DFT results

With HSE06 hybrid DFT, we obtain for RuW2 [Cmmm] (remark: doubtful: it includes the strain energy of another functional's geometry) a formation enthalpy of 0.20 eV atom⁻¹.
Calculations on cubic perovskite caesium magnesium chloride with SevenNet-0 (machine-learned potential) yield a bulk modulus K of 30 GPa.